| Formula | Symmetry | Case | Theory | Remark | Result |
|---|---|---|---|---|---|
| amorphous indium zinc oxide with an atomic In:Zn ratio of 1:3 | - | In atom (neighbours O at 2.04, 2.07, 2.08 and 2.10 Å; nearest metal Zn at 3.10 Å; 2.45 Å from the defect) at an O vacancy (charge +1; the missing O was bonded to 2 In and 2 Zn; nearest metals Zn at 1.8 Å, Zn at 2.3 Å, In at 2.4 Å, In at 2.6 Å and Zn at 2.8 Å) | HSE06 on r2SCAN geometries | not checked against measurements; a learned potential made the glass; it may ionize in a larger cell; this method's Ga and In couplings were 30 to 70% too small in two measured radicals; the isotropic part lacks core polarization; this form is never the stable one in HSE06 | isotropic hyperfine parameter a for In-115 185 MHz; ¹¹⁵In hyperfine interaction along the principal axis of weakest coupling 179 MHz; ¹¹⁵In A-tensor principal value (middle by absolute value) 180 MHz; ¹¹⁵In HFCC (largest-magnitude principal component) 194 MHz |
| O-loss channel forming TiF⁻ in DEA to gaseous TiOF | - | - | r2SCAN-D4//ωB97X-D3(BJ) | not checked against measurements; an electronic state is unsure | E_th (thermochemical, 0 K) 6.20 eV |
| 4H-SiC | P63mc | P on Si's site next to interstitial H, 4H polytype, charge +1, spin 1/2, on the hexagonal site of Si, about C3v symmetry, nucleus: C with 1 P at 1.77 Å and 3 Si at 1.92 to 1.93 Å, 1.77 Å from the atom with the most spin, mean of 3 alike | PBEsol on HSE06 geometries | this charge is never the stable one | isotropic ¹³C hyperfine coupling constant 14.6 MHz; dipolar ¹³C hyperfine coupling constant T (A∥ = a_iso + 2T) 4.66 MHz; spin density integrated over the atom's Voronoi cell 0.049 electrons |
| two-atom system of uncharged Ir and Tl in free space | - | most stable electronic state found within the spin-unrestricted approach | scalar-relativistic CCSD(T) | unlike r2SCAN's | net unpaired electron count at an internuclear distance of 0.45 Å 2 |
| amorphous Si30B8O72 (borosilicate glass, 4 B : 15 Si) | - | reaction B-O + NH3 → B-NH2 + H-O of one molecule with one B-O bond, at a representative 1.36 Å B–O bond, attacked B coordinated by 3 O, leaving O by 1 B and 1 Si, B–O–Si angle 125° | transition-state theory on r2SCAN+rVV10 | not checked against measurements; the glass is a bond-switching model; no tunnelling or back reaction | log10 of the attempt frequency in s⁻¹ at 25 °C, including the zero-point energy factor 15.5; log₁₀ k (k in s⁻¹, from the reactant complex, 400 °C) 1.5; reaction rate per bond at 400 °C in equilibrium with a gas reservoir at 1 bar (log10 of the value in s⁻¹) -1.0; log10 of the attempt frequency in s⁻¹ at 400 °C, including the zero-point energy factor 14.1; log₁₀ k (k in s⁻¹, from the reactant complex, 900 °C) 6.5; reaction rate per bond at 900 °C in equilibrium with a gas reservoir at 1 bar (log10 of the value in s⁻¹) 1.7 |
| rutile-structured TiO2 with Gd-for-Ti and F-for-O substitutions (1 and 1, respectively, per 8-f.u. supercell) | - | most stable of the configurations tested, unstressed, P1 space group | HSE06 on r2SCAN+rVV10 geometries | not checked against measurements; 4f levels left out | calculated E_g 3.8 eV |
| Pca2_1 Hf0.5Zr0.5O2 (101) slab in vacuum (8 cation layers) | - | polar axis: c, ordering: alternate Hf and Zr planes, adsorbates: none | r2SCAN+rVV10 | not checked against measurements | out-of-plane distance between metal-ion layers 7 and 8, numbered from the positively poled face 1.604 Å |
| α-Al2O3 | R-3c | As on Al's site, charge +2, atom: Al with 6 O at 1.81 to 2.06 Å, 2.7 Å from the defect | PBEsol ΔSCF on r2SCAN geometries | such values missed their lab check, which had only other elements | Al 2p core-electron binding energy shift (ΔCEBE) relative to the pristine lattice 1.07 eV |
| layered hexagonal (held flat) Al0.75Sc0.25N with B on 8.33% of the cation sites | - | clamped to the wurtzite phase's (0001) plane at +3% biaxial strain, one quasi-random Al32Sc12B4N48 cell | r²SCAN | not checked against measurements | energy above the wurtzite film 127.8 meV per formula unit |
| Si(CH3)(OH)(a) → SiCH3(a) + OH(a) on the tungsten (110) surface | - | - | rev-vdW-DF2 | not checked against measurements | reaction energy with each species adsorbed separately -0.72 eV |
| NHNH_ads on rhodium (211) | - | - | rev-vdW-DF2 | - | adsorption zero-point energy difference, adsorbed minus free state 0.09 eV; q_Bader(ads) -0.42 e; ΔΦ_ads at an area of 1.07 nm² per adsorbate -0.49 eV; ω_max of the adsorbate (harmonic) 3315 cm⁻¹ |
| Mo2SbS2 | P21/m | r2SCAN structure, axes b < a < c | GGA-PBEsol | - | ρ×λ figure of merit (constant mean free path, from the isotropic average of the conductivity tensor) 27.7 ×10⁻¹⁶ Ω m² |
| gaseous Ti(vinyl)4 | - | name: tetravinyltitanium | ωB97M-V without VV10//ωB97X-D3(BJ) | - | total dipole moment 0.22 D |
| dissociation of surface-bound cyclo[CH2CH2CH2CH2CH2CH] into cyclo[CH2CH2CH2CH2CHCH]* and H* on RuAl(100) terminated by Al | - | - | RPBE//rev-vdW-DF2 | - | intrinsic activation energy of the surface step, from the adsorbed reactant 1.23 eV |
| gas-phase reaction [ZnCl(OMe)]2 → 2 ZnCl(OMe) | - | - | PBE0-D3(BJ) | not checked against measurements | dissociation enthalpy (T = 298 K) 182.3 kJ mol⁻¹; entropy change of the reaction at 298 K and 1 bar 170 J/(mol K) |
| ZnInGaO4 | R3m | Be on In's site | r2SCAN with HSE06 band edges | a charge may not be stable; the carriers may be the host's own; this method missed its lab check | upper limit of the stable charge-state range 3 e |
| tantalum | Im-3m | stretched along [111] with all other stress components relaxed to a constant 8 GPa hydrostatic pressure, stress and strain in excess of their hydrostatic values | r²SCAN | - | true tensile stress at 1% strain 2.20 GPa; true tensile stress at 2.5% strain 5.46 GPa; true tensile stress at 5% strain 10.3 GPa; true tensile stress at 7.5% strain 13.2 GPa; true tensile stress at 8.8% strain 13.4 GPa; true tensile stress at 10% strain 13.6 GPa |
| OH-terminated α-cristobalite SiO2(101) bearing 4.9 single Si–OH groups per square nanometer | - | S atom (in C2H5S; bonded to C, and to Si of the surface; accepting an H bond from O) of the adsorbed product of the step OH* + EtSH → SEt* + H2O, adsorption density 0.61 nm⁻² | r2SCAN ΔSCF on r2SCAN+rVV10 geometries | not checked against measurements; the product may have lower forms | ΔBE(S 2p3/2) vs. S bonded to H and C in EtSH(g) -0.66 eV; initial-state part of the S 2p3/2 shift (relative to S bonded to H and C in gaseous EtSH) 0.71 eV; final-state (screening) part of the S 2p3/2 shift (relative to S bonded to H and C in gaseous EtSH) -1.37 eV |
| the aqueous cleavage of the Si-O bond of SiF3-OSiH3 (a cluster model of SiO2) by water (helped by NH3) | - | 3 further explicit waters, etchant at 1 mol/L, associative path | PBE0-D3(BJ)/SMD//B3LYP-D4 | this method missed its lab check | free energy of the pre-reaction complex with respect to the isolated reactants at 25 °C 32.2 kJ mol⁻¹; ΔG(INT1, adduct) at 25 °C relative to separated reactants 6.3 kJ mol⁻¹; G_rel of intermediate 2 (adduct, 25 °C, reference: reactants at infinite separation) -35.1 kJ mol⁻¹; free-energy change at 25 °C on going from the isolated reactants to the third transition state (formation of the Si-O bond) -0.2 kJ mol⁻¹; relative Gibbs energy of intermediate 3 (adduct, 25 °C, separated reactants = 0) -6.0 kJ mol⁻¹; Gibbs free energy of the fourth transition state (3 H transfers) relative to the separated reactants at 25 °C 22.5 kJ mol⁻¹ |
| SiH3(NMe2) adsorbed on amorphous HfO2 with 6.7 OH per nm² | - | coverage 0.84 per nm², intact | RPBE-D3//r2SCAN+rVV10 | not checked against measurements; one small patch, and a learned potential made the glass | E_slab+ads − E_slab − E_ads,free -0.91 eV |
| the aqueous conversion of [Ti(C7H4O3)(OH)2(H2O)2] (distorted octahedral, singlet, ligand bound by 1 carboxyl O and 1 phenolic O) to [Ti(C7H4O3)(OH)2(H2O)] (trigonal bipyramidal, singlet, ligand bound by 1 carboxyl O and 1 phenolic O) | - | balanced by liquid water; ligand, in any protonation state: salicylate | r2SCAN-D4/SMD//B3LYP-D4 with no outer waters | not checked against measurements | standard Gibbs free energy change at 25 °C 4.3 kJ mol⁻¹ |
| surface reaction Al(CH3)2ClF_ads → Al(CH3)ClF_ads + CH3_ads on Al3Ti(110), Al termination | - | - | r2SCAN+rVV10//rev-vdW-DF2 | the same calculation in rev-vdW-DF2 missed its lab check | intrinsic activation energy of the surface step, from the adsorbed reactant 0.89 eV |
| Si(110), with one H on each top Si atom | - | etch step (*Si)SiF3 + HF(g) → *SiH + SiF4(g) (HF breaking the last Si-Si back bond; once the site has reacted with 2 HF), 1.25 nm² cell | RPBE//r2SCAN+rVV10 | r2SCAN+rVV10 missed its lab check on barriers | E_act (adsorbed reactants → TS) 1.81 eV; TS energy relative to isolated reactants 1.79 eV |
| the gas-phase dissociative electron attachment e⁻ + ZrMe(OMe) → Zr(OMe) + CH3⁻ | - | - | B2GP-PLYP-D3(BJ)//ωB97X-D3(BJ) | not checked against measurements; a ground state's spin is unsure; spin-contaminated | E_th (thermochemical, 0 K) 2.81 eV |